Computed values

HSE06 hybrid DFT run on MoSr2O5 (P1) finished: total magnetic moment per atom = 0.00 Bohr magnetons per atom
r2SCAN meta-GGA run on Ag3SbO4 (P4122), (110) slab finished: VBM depth below vacuum = 5.71 eV
HSEsol run on TlNaKRbF6 (P21) finished: formation energy per atom = -2.50 eV per atom
r2SCAN meta-GGA run on Cu2IBr3 (Imm2) finished: ρ = 4.40 g/cm^3, energy relative to competing phases = 84 meV per atom, crystal binding energy relative to isolated atoms = 2.47 eV per atom, DOS(E_F) = 0.80 per eV per atom
r2SCAN+rVV10 run on KRu2Sb2 (I4/mmm) finished: G = 28 GPa, Young's modulus = 71 GPa
RPBE run on Ni7GdO12 (Im-3), (110) slab finished: energy of adsorption of OOH (GGA-RPBE) = 3.73 eV
r2SCAN meta-GGA run on AlGaO3 (R3c), neutral O vacancy defect, O-rich finished: E_f = 5.92 eV
r2SCAN meta-GGA run on W5Sc2B7 (Cmcm) finished: formation energy per atom = -0.59 eV per atom
r2SCAN meta-GGA run on Ta6Hf2C7 (P4332) finished: total magnetic moment per atom = 0.00 Bohr magnetons per atom
r2SCAN meta-GGA run on Cs2HfO3 (Cmcm), (110) surface finished: VBM depth below vacuum = 3.24 eV
r2SCAN meta-GGA run on Pt6Co (P-3m1) (remark: the magnetic order is undecided) finished: total magnetic moment per atom = 0.00 Bohr magnetons per atom
r2SCAN meta-GGA run on HfSc2O5 (C2/c) finished: ρ = 5.87 g/cm^3, energy relative to competing phases = 51 meV per atom, crystal binding energy relative to isolated atoms = 7.37 eV per atom
r2SCAN meta-GGA run on Na2Lu4Si8PN17 (Cm) finished: bulk modulus B = 188 GPa
r2SCAN meta-GGA run on AgPd9Ir4Cr8Mg2 (Pm) finished: total magnetic moment per atom = 0.00 Bohr magnetons per atom
r2SCAN+U run on Fe3(AsO3)(AsO4)2 (P1) finished: atomic volume = 15.1 Å3/atom
the Bethe-Salpeter equation (on r2SCAN's bands) run on HfSr2GeO6 (I4/m) finished: lowest singlet exciton binding energy from the Bethe–Salpeter equation = 0.593 eV, splitting between the lowest singlet and the lowest bright exciton = 418 meV, splitting between the lowest singlet and the first non-dark singlet = 418 meV, exciton singlet–triplet splitting = 190.1 meV
r2SCAN meta-GGA run on KRbSi4O9 (P-1) finished: weighted surface energy γ̄ (Wulff shape) = 0.40 J/m^2, proportion of the equilibrium particle surface occupied by the dominant facet type = 42 %, Wulff shape flatness = 1.01, elongation of the Wulff shape = 2.7, sphericity (Wulff construction) = 0.73, formation energy ΔE_f for a 5 nm crystallite = -2.763 eV per atom
HSE06+D3 run on SnCaTe2 (P4/nmm) finished: atomic volume = 30.6 Å3/atom
HSE06 hybrid DFT run on Fe5Mn3VMg6H30 (P1) finished: theoretical energy band gap = 2.47 eV
r2SCAN meta-GGA run on InTiRh2 (P4/mmm) finished: ρ = 9.82 g/cm^3, energy relative to competing phases = 109 meV per atom, crystal binding energy relative to isolated atoms = 5.16 eV per atom, DOS(E_F) = 0.72 per eV per atom
r2SCAN meta-GGA run on palladium(II) sulfate (C2/c) finished: bulk modulus B = 25 GPa
r2SCAN meta-GGA run on TiCrBa4S8 (Pmc21) finished: G = 16 GPa, Young's modulus = 41 GPa
r2SCAN meta-GGA run on HfFe2B4 (Immm) finished: formation energy per atom = -0.49 eV per atom
r2SCAN+rVV10 run on SbAs3Se6 (P21/m), (102) slab finished: surface energy γ = 0.27 J/m^2